compound & space group & system & theory & remark & result & lab value \\
\hline
Au$_{2}$PdIn$_{3}$Sn$_{6}$ & Cm & (100) biaxial strain, ε = -0.75% & PBEsol & - & density of states within about 0.4 eV of the Fermi level 0.428 states/eV per atom; energy relative to the unstrained cell 0.491 meV/atom; mean in-plane stress, positive in tension -0.422 GPa & - \\
LaTiNO$_{2}$ & Pmma & - & LDA & - & calculated band gap 0.66 eV & - \\
rock-salt SiC & Fm-3m & - & PET-OMAD-S (machine-learned potential) & - & shear modulus (Hill average) 283.3 GPa; Young's modulus (Hill average) 622.7 GPa; elastic constant C11 531.5 GPa; elastic constant C12 122.4 GPa; elastic constant C44 352.4 GPa; Poisson's ratio (Hill average) 0.099 & SiC (alpha, P63mc): shear modulus 180 GPa (ceramic, 298 K, sintered, nearly fully dense, B and C sintering aids), Poisson's ratio 0.14 (ceramic, 298 K, hot-pressed); SiC (hexagonal, P63mc): Young's modulus 400 GPa (single crystal, whisker) \\
ZrTiSnSe$_{6}$ & - & 2D form, biaxial strain ε$_{∥}$ = +1.2% & PBEsol & doubtful: the gap is so narrow that the bands may be inverted & hole mass (harmonic mean over directions) 0.281 m_e & - \\